DFT results

Sn2ZnCdK4 (space group Cm) by PET-OMAD-S (machine-learned potential) → formation enthalpy -0.2 eV/atom
HfVSnS6 (space group Cm) by LDA (remark: doubtful: it includes the strain energy of another functional's geometry) → formation enthalpy -1.1 eV/atom